Computed values

formula & functional & remark & result \\
\hline
amorphous ZTO (Sn:Zn = 71:29) & r²SCAN+rVV10 & a learned potential made the glass & ρ 6.420 g cm⁻³; Young's modulus E 123.437 GPa; mean coordination of the cations 5.532; mean nearest-neighbour bond distance 2.055 angstrom; formation energy -1.718 eV per atom \\
amorphous aluminum germanium zirconium oxide (Al$_{0.48}$Ge$_{0.4}$Zr$_{0.12}$O$_{1.76}$) & r²SCAN+rVV10 & a learned potential made the glass; this method failed its lab check; its conductivities tend to be low & Allen-Feldman thermal conductivity at room temperature 0.968 W/m-K; α(300 K) 0.406 mm²/s \\